DFT results

Compound	Case	Functional	Remark	Quadrupole coupling C_Q of ⁶⁷Zn [MHz]
amorphous mixed oxide of indium, gallium and zinc in the atomic proportions 2:1:2	Zn atom (bonded to 4 O; 3.40 Å from the defect) at interstitial H (charge -1; as H on metal; nearest metals Ga at 1.6 Å, Ga at 1.9 Å, Zn at 3.1 Å, In at 3.1 Å and Ga at 3.4 Å)	LAK on r2SCAN geometries	such values missed their lab check; a learned potential made the glass; usually not the lowest form at this charge; includes a lasting rearrangement of the glass	35.2
amorphous indium-zinc oxide (1:3 In:Zn)	Zn atom (bonded to 4 O; 2.60 Å from the defect) at an O vacancy holding one H (charge -1; as H on metal; the missing O was bonded to 2 In and 2 Zn; nearest metals Zn at 1.9 Å, In at 1.9 Å, Zn at 2.1 Å, In at 2.4 Å and Zn at 2.7 Å)	HSE06 on r2SCAN geometries	such values missed their lab check; a learned potential made the glass; it may ionize in a larger cell; metals trap two of the electrons, and in HSE06 such forms are almost never as stable as charge +1	-16.6